Computed values

Si, complex of a substitutional nitrogen impurity and a substitutional tin impurity, most stable configuration of each charge state / HSE06 hybrid DFT (remark: it may have changed its form) / change in formation energy at -2% biaxial strain in the (001) plane in the most favourable orientation (charge -1, Fermi level at the valence band top): -462 meV
zinc-blende SiGe [F-43m, cubic], complex of phosphorus replacing germanium and a silicon vacancy, ordered alloy, ground-state structure in each charge state / HSE06 hybrid DFT (remark: a charge isn't stable at this strain; not checked against measurements) / change in formation energy at -2% biaxial strain in the (001) plane in the most favourable orientation (charge +1, Fermi level at the valence band top): -346 meV